Computed values

formula & symmetry & case & method & remark & reorganization energy in charge state +2, from the optimized geometry of charge state +1 [eV] & HR factor, q = +2, starting at the q = +1 geometry & effective vibrational quantum ħΩ at charge +2 along the generalized coordinate Q between charge states +2 and +1 [meV] & reorganization energy in charge state +1, from the optimized geometry of charge state +2 [eV] & HR factor, q = +1, starting at the q = +2 geometry & effective vibrational quantum ħΩ at charge +1 along the generalized coordinate Q between charge states +2 and +1 [meV] \\
\hline
alpha-alumina & R$\bar{3}$c & yttrium on the aluminum site complexed with an oxygen vacancy, μ$_{tot}$(q = +2) = 0 μB, μ$_{tot}$(q = +1) = 1 μB, q = +2 in a metastable atomic configuration & HISS & such values missed their lab check & 1.48 & 23 & 57 & 1.46 & 22 & 58 \\